First-principles data

InBNAs (R3m) was studied in PBEsol, where its heat of formation equals -0.11 eV/atom.
ordered CdS0.5Se0.5 (P63mc) was studied in PET-OMat-S (machine-learned potential), where its heat of formation equals -0.63 eV/atom.
Within LDA, NiPtFe2 (P4/mmm) (remark: doubtful: it includes the strain energy of another functional's geometry) is found to have a heat of formation of -0.10 eV/atom.
Within MACE-MPA-0 (machine-learned potential), ordered Ta0.5Nb0.5W2 (Cmmm) (1 + 1 superlattice) is found to have a heat of formation of -0.06 eV/atom.